Simulation summary

W(NtBu)2(NMe2)2 adsorbed on a free monolayer of MoS2, intact molecule, surface coverage 0.72 nm^-2 by r2SCAN+rVV10 -> shortest non-bonded adsorbate H to surface S distance 2.87 Å